Calculated properties

crystal; system; theory; remark; result
hafnium impurity at the (10-11)[1-210] symmetric tilt boundary in hexagonal close-packed ruthenium; one solute atom per 0.66 nm²; r2SCAN meta-GGA; only its sign was checked against measurements; "free-surface minus interface segregation energy per solute atom (Rice-Wang, negative = embrittling), with the most stable site on either fracture surface -0.65 eV; change in work of separation per area, solute in the most favourable surface site on either side of the fracture -0.16 J m-2"
P located at the Σ5 (001) twist grain boundary of bcc Mo; one solute atom per 0.99 nm²; RPBE; only its sign in r2SCAN was checked against measurements; solute-induced change in the work of separation per solute atom in the Rice-Wang model, solute staying where cleavage leaves it (negative = embrittling) -1.05 eV
Cl on Mo sites at the (211) twin boundary in C11b MoSi2; one solute atom per 0.85 nm²; r2SCAN meta-GGA; not checked against measurements; "free-surface minus interface segregation energy per solute atom (Rice-Wang, negative = embrittling), with the most stable site on either fracture surface -4.84 eV; change in work of separation per area, solute in the most favourable surface site on either side of the fracture -0.91 J m-2; ΔE_seg,surf vs substitutional site in bulk MoSi2, most stable site on either fracture surface, negative if bound -7.42 eV"
N at the Σ9 (111)/(-1-15)[1-10] asymmetric tilt grain boundary in fcc Cu; one solute atom per 1.00 nm²; RPBE; only its sign in r2SCAN was checked against measurements; solute-induced change in the work of separation per solute atom in the Rice-Wang model, solute staying where cleavage leaves it (negative = embrittling) -0.30 eV
S incorporated on an interfacial Al lattice site in a commensurate Al3Sc(111)/Ti(0001) heterostructure; one solute atom per 0.87 nm², matched at 1:4 surface cells, rotated by 0°, Ti strained by -1.6% and -1.6%; GGA-PBEsol; "the same calculation in r2SCAN missed its lab check; an idealized interface, with no sites tried inside the Ti; the conductor would break within itself first"; change in ideal work of separation per segregant atom, Rice-Wang thermodynamic model, segregant on the Ti fracture surface (negative if embrittling) -1.35 eV
S substituting for Cu at the coincidence interface of Al-terminated θ-CuAl2(001) with Ti(0001); one solute atom per 1.08 nm², matched at 3:15 surface cells, rotated by 15°, Ti strained by 0.1% and -3.6%; r2SCAN meta-GGA; "this method missed its lab check; an idealized interface, with no sites tried inside the Ti; the partner has distorted; the host has moments that may be an artifact; the interface was relaxed in a higher electronic state; the conductor would break within itself first"; "Δ(2γ_int) per solute atom in the Rice-Wang model, solute on the CuAl2 fracture surface (negative = embrittling) -0.06 eV; change in interfacial work of separation ΔW_sep per area, solute on the CuAl2 side after fracture -0.01 J m-2"
interfacial Mo in the Ru(0001)/Ti-TiN(111) coincidence interface (Ti-terminated TiN); one solute atom per 1.01 nm², matched at 16:13 surface cells, rotated by 13.9°, TiN strained by 0.3% and 0.3%; RPBE; "the same calculation in r2SCAN missed its lab check; an idealized interface, with no sites tried inside the TiN; the conductor would break within itself first"; change in ideal work of separation per segregant atom, Rice-Wang thermodynamic model, segregant on the Ru fracture surface (negative if embrittling) -0.28 eV
N at the coincidence interface of Ru(0001) with N-terminated wurtzite AlN(000-1); one solute atom per 0.76 nm², matched at 4:3 surface cells, rotated by 30°, AlN strained by 0.5% and 0.5%; r2SCAN meta-GGA; "this method missed its lab check; an idealized interface, with no sites tried inside the AlN; includes a transfer of charge that parted faces wouldn't have"; "Δ(2γ_int) per solute atom in the Rice-Wang model, solute on the AlN fracture surface (negative = embrittling) -1.21 eV; change in interfacial work of separation ΔW_sep per area, solute on the AlN side after fracture -0.26 J m-2"
phosphorus at the coincidence-lattice interface between Ru(0001) and the Si-terminated (111) face of cubic 3C-SiC; one solute atom per 0.76 nm², matched at 4:3 surface cells, rotated by 30°, SiC strained by 1.4% and 1.4%; r2SCAN meta-GGA; "this method missed its lab check; an idealized interface, with no sites tried inside the SiC"; "change in ideal work of separation per segregant atom, Rice-Wang thermodynamic model, segregant on the Ru fracture surface (negative if embrittling) -1.62 eV; Δ(2γ_int), solute on the Ru fracture surface -0.34 J m-2"
oxygen at the coincidence-lattice interface of rhodium (111) with the tantalum-terminated (0001) face of WC-type TaN; one solute atom per 1.00 nm², matched at 16:13 surface cells, rotated by 13.9°, TaN strained by 1.5% and 1.5%; RPBE; "the same calculation in r2SCAN missed its lab check; an idealized interface, with no sites tried inside the TaN; the conductor would break within itself first"; change in ideal work of separation per segregant atom, Rice-Wang thermodynamic model, segregant on the Rh fracture surface (negative if embrittling) 0.29 eV
S at the coincidence interface of Cu(111) with C-terminated 3C-SiC(-1-1-1); one solute atom per 0.72 nm², matched at 13:9 surface cells, rotated by 13.9°, SiC strained by -1.4% and -1.4%; GGA-PBEsol; "the same calculation in r2SCAN missed its lab check; an idealized interface, with no sites tried inside the SiC; includes a transfer of charge that parted faces wouldn't have"; Δ(2γ_int) per solute atom in the Rice-Wang model, solute on the SiC fracture surface (negative = embrittling) -1.11 eV
Cu_Ni substitutional defect at the Σ11 (113) symmetric [1-10]-tilt grain boundary in fluorite NiSi2; one solute atom per 0.72 nm²; r2SCAN meta-GGA; not checked against measurements; "free-surface minus interface segregation energy per solute atom (Rice-Wang, negative = embrittling), with the most stable site on either fracture surface -0.72 eV; change in work of separation per area, solute in the most favourable surface site on either side of the fracture -0.16 J m-2; ΔE_seg,surf vs substitutional site in bulk NiSi2, most stable site on either fracture surface, negative if bound -1.26 eV"
Pd at the coincidence interface of Cu(111) with Ti-terminated TiN(111); one solute atom per 0.66 nm², matched at 4:3 surface cells, rotated by 30°, TiN strained by -2.4% and -2.4%; GGA-PBEsol; "the same calculation in r2SCAN missed its lab check; an idealized interface, with no sites tried inside the TiN; the conductor would break within itself first"; Δ(2γ_int) per solute atom in the Rice-Wang model, solute on the TiN fracture surface (negative = embrittling) 0.05 eV
interfacial F in the Rh(111)/Si3N4(0001) coincidence interface (beta polymorph of Si3N4); one solute atom per 1.56 nm², matched at 25:3 surface cells, rotated by 30°, Si3N4 strained by 2% and 2%; GGA-PBEsol; "the same calculation in r2SCAN missed its lab check; an idealized interface, with no sites tried inside the Si3N4; includes a transfer of charge that parted faces wouldn't have"; Δ(2γ_int) per solute atom in the Rice-Wang model, solute on the Si3N4 fracture surface (negative = embrittling) -2.59 eV
thorium segregated at the Ir(111)∥N-terminated wz-AlN(000-1) coincidence interface; one solute atom per 0.77 nm², matched at 4:3 surface cells, rotated by 30°, AlN strained by 1% and 1%; GGA-PBEsol; "the same calculation in r2SCAN missed its lab check; an idealized interface, with no sites tried inside the AlN; includes a transfer of charge that parted faces wouldn't have"; Δ(2γ_int) per solute atom in the Rice-Wang model, solute on the AlN fracture surface (negative = embrittling) -3.95 eV
Sn at the Cu(111)/Ru(0001) coincidence interface; one solute atom per 0.72 nm², matched at 13:12 surface cells, rotated by 16.1°, Ru strained by -2.7% and -2.7%; r2SCAN meta-GGA; "this method missed its lab check; an idealized interface, with no sites tried inside the Ru; the conductor would break within itself first"; "change in ideal work of separation per segregant atom, Rice-Wang thermodynamic model, segregant on the Cu fracture surface (negative if embrittling) -1.10 eV; Δ(2γ_int), solute on the Cu fracture surface -0.24 J m-2"
Mn at the coincidence interface of Rh(111) with Ti-terminated TiN(111); one solute atom per 1.00 nm², matched at 16:13 surface cells, rotated by 13.9°, TiN strained by -0.4% and -0.4%; GGA-PBEsol; "the same calculation in r2SCAN missed its lab check; an idealized interface, with no sites tried inside the TiN; the conductor would break within itself first"; Δ(2γ_int) per solute atom in the Rice-Wang model, solute on the TiN fracture surface (negative = embrittling) 1.49 eV
Cu_Si substitutional defect at the (114) symmetric [1-10]-tilt grain boundary in C11b WSi2; one solute atom per 0.82 nm²; RPBE; not checked against measurements; solute-induced change in the work of separation per solute atom in the Rice-Wang model, solute staying where cleavage leaves it (negative = embrittling) 0.66 eV
Sb substituting for Si at the coherent interface of C54 TiSi2(001) with O-terminated α-quartz SiO2(0001); one solute atom per 0.59 nm², matched at 1:1 surface cells, rotated by 0.1°, SiO2 strained by -2.9% and -3.4%, with a the shortest axis and c the longest; GGA-PBEsol; "the same calculation in r2SCAN missed its lab check; an idealized interface, with no sites tried inside the SiO2; the conductor would break within itself first; the fracture surfaces are metastable; the bare oxygen-rich face may have a lower form"; Δ(2γ_int) per solute atom in the Rice-Wang model, solute on the TiSi2 fracture surface (negative = embrittling) -0.82 eV
C at the Σ5 (001) twist grain boundary in fcc Ir; one solute atom per 0.74 nm²; RPBE; only its sign in r2SCAN was checked against measurements; free-surface minus interface segregation energy per solute atom (Rice-Wang, negative = embrittling), with the most stable site on either fracture surface -1.72 eV
N-doped Σ11 (113)[1-10] symmetric tilt grain boundary in fcc Rh; one solute atom per 0.84 nm²; r2SCAN meta-GGA; only its sign was checked against measurements; "solute-induced change in the work of separation per solute atom in the Rice-Wang model, solute staying where cleavage leaves it (negative = embrittling) -1.43 eV; ΔW_sep (solute at its as-cleaved surface site) -0.27 J m-2"
Cl at the coincidence interface of Mo(110) with N-terminated TiN(111); one solute atom per 0.98 nm², matched at 14:13 surface cells, rotated by 0.8°, TiN strained by 0.2% and -2.7%; GGA-PBEsol; "the same calculation in r2SCAN missed its lab check; an idealized interface, with no sites tried inside the TiN; the fracture surfaces are metastable"; change in ideal work of separation per segregant atom, Rice-Wang thermodynamic model, segregant on the Mo fracture surface (negative if embrittling) -5.05 eV
P at the Ru(0001)/O-terminated α-quartz SiO2(0001) coincidence interface; one solute atom per 0.82 nm², matched at 13:4 surface cells, rotated by 13.9°, SiO2 strained by -0.9% and -0.9%; RPBE; "the same calculation in r2SCAN missed its lab check; an idealized interface, with no sites tried inside the SiO2; the fracture surfaces are metastable; the bare oxygen-rich face may have a lower form"; change in ideal work of separation per segregant atom, Rice-Wang thermodynamic model, segregant on the Ru fracture surface (negative if embrittling) -0.63 eV
interfacial Mg in the Mo(110)/Si3N4(0001) coincidence interface (beta polymorph of Si3N4); one solute atom per 1.05 nm², matched at 15:2 surface cells, rotated by 19.5°, Si3N4 strained by 3.6% and 1.5%; r2SCAN meta-GGA; "this method missed its lab check; an idealized interface, with no sites tried inside the Si3N4; the fracture surfaces are metastable"; "change in ideal work of separation per segregant atom, Rice-Wang thermodynamic model, segregant on the Mo fracture surface (negative if embrittling) 0.14 eV; Δ(2γ_int), solute on the Mo fracture surface 0.02 J m-2"
interstitial O at the coincidence interface of NiAl(110) with O-terminated α-quartz SiO2(0001); one solute atom per 1.74 nm², matched at 15:8 surface cells, rotated by 30°, SiO2 strained by 2.9% and 0.8%; r2SCAN meta-GGA; "this method missed its lab check; an idealized interface, with no sites tried inside the SiO2; the partner has distorted; the fracture surfaces are metastable; the conductor would break within itself first; the bare oxygen-rich face may have a lower form"; "Δ(2γ_int) per solute atom in the Rice-Wang model, solute on the NiAl fracture surface (negative = embrittling) -0.80 eV; change in interfacial work of separation ΔW_sep per area, solute on the NiAl side after fracture -0.07 J m-2"
hydrogen at the coincidence-lattice interface of iridium (111) with the nitrogen-terminated (0001) face of WC-type TaN; one solute atom per 1.02 nm², matched at 16:13 surface cells, rotated by 13.9°, TaN strained by 2.7% and 2.7%; GGA-PBEsol; "the same calculation in r2SCAN missed its lab check; an idealized interface, with no sites tried inside the TaN; the fracture surfaces are metastable"; change in ideal work of separation per segregant atom, Rice-Wang thermodynamic model, segregant on the Ir fracture surface (negative if embrittling) -0.59 eV
O at the coincidence interface of Mo(110) with bcc Ta(110); one solute atom per 0.63 nm², matched at 9:8 surface cells, rotated by 19.5°, Ta strained by 1.1% and 1.1%; GGA-PBEsol; "the same calculation in r2SCAN missed its lab check; an idealized interface, with no sites tried inside the Ta; an atom of the conductor has entered the other material"; change in ideal work of separation per segregant atom, Rice-Wang thermodynamic model, segregant on the Mo fracture surface (negative if embrittling) -1.68 eV
interstitial C at the tetragonal MoSi2(110)/Si-terminated 3C-SiC(111) coincidence interface; one solute atom per 0.71 nm², matched at 4:9 surface cells, rotated by 0.1°, SiC strained by -2% and -2.3%; r2SCAN meta-GGA; "this method missed its lab check; an idealized interface, with no sites tried inside the SiC"; "Δ(2γ_int) per solute atom in the Rice-Wang model, solute on the MoSi2 fracture surface (negative = embrittling) 0.56 eV; change in interfacial work of separation ΔW_sep per area, solute on the MoSi2 side after fracture 0.13 J m-2"
chlorine segregated at the Mo(110)∥N-terminated wz-AlN(000-1) coincidence interface; one solute atom per 0.84 nm², matched at 6:5 surface cells, rotated by 19.5°, AlN strained by 1.4% and -0.6%; r2SCAN meta-GGA; "this method missed its lab check; an idealized interface, with no sites tried inside the AlN; includes a transfer of charge that parted faces wouldn't have"; "Δ(2γ_int) per solute atom in the Rice-Wang model, solute on the AlN fracture surface (negative = embrittling) -1.68 eV; change in interfacial work of separation ΔW_sep per area, solute on the AlN side after fracture -0.32 J m-2"
substitutional P on the Sc site at the Σ5 (310)[001] symmetric tilt grain boundary in L1₂-ordered Al3Sc; one solute atom per 1.06 nm²; r2SCAN meta-GGA; not checked against measurements; "solute-induced change in the work of separation per solute atom in the Rice-Wang model, solute staying where cleavage leaves it (negative = embrittling) -0.30 eV; ΔW_sep (solute at its as-cleaved surface site) -0.05 J m-2; surface segregation energy from a substitutional site in bulk Al3Sc, solute left at its as-cleaved site (negative if bound) -1.89 eV"
S substituting for Al at the metastable form of the coincidence interface of RuAl(110) with O-terminated α-quartz SiO2(0001); one solute atom per 1.26 nm², matched at 10:6 surface cells, rotated by 0°, SiO2 strained by 1.1% and -1%; r2SCAN meta-GGA; "this method missed its lab check; an idealized interface, with no sites tried inside the SiO2; the partner has distorted; the clean interface may be only metastable; may not be fully relaxed; the host has moments that may be an artifact; the interface was relaxed in a higher electronic state; the conductor would break within itself first; the fracture surfaces are metastable; the bare oxygen-rich face may have a lower form"; "Δ(2γ_int) per solute atom in the Rice-Wang model, solute on the RuAl fracture surface (negative = embrittling) -1.18 eV; change in interfacial work of separation ΔW_sep per area, solute on the RuAl side after fracture -0.15 J m-2"
Ru(0001)/bcc Ta(110) CSL heterointerface containing Co; one solute atom per 0.76 nm², matched at 6:5 surface cells, rotated by 19.5°, Ta strained by 0.2% and -1.8%; r2SCAN meta-GGA; "this method missed its lab check; an idealized interface, with no sites tried inside the Ta; the conductor would break within itself first"; "change in ideal work of separation per segregant atom, Rice-Wang thermodynamic model, segregant on the Ru fracture surface (negative if embrittling) -0.15 eV; Δ(2γ_int), solute on the Ru fracture surface -0.03 J m-2"